Calculated properties

DFT (LDA) gives Nb<sub>5</sub>VMo<sub>6</sub>Si<sub>4</sub> in C2, No. 5 (remark: doubtful: it includes the strain energy of another functional's geometry) an energy of mixing ΔE<sub>mix</sub> (reference states: V<sub>3</sub>Mo<sub>3</sub>Si<sub>2</sub> and Nb<sub>3</sub>Mo<sub>3</sub>Si<sub>2</sub>, both in space group R32) of 12.11 meV/atom.